Computed values

crystal, symmetry, system, method, computed band gap Eg [eV]
GaTi3, "Pmmn, orthorhombic", "(100) surface plane, 6.9 Å thick layer", DFT (r2SCAN), 0.00
Hf2Sc2N3, "C2/m, monoclinic", "(001) surface plane, 10.8 Å thick layer", hybrid DFT (HSE06), 0.00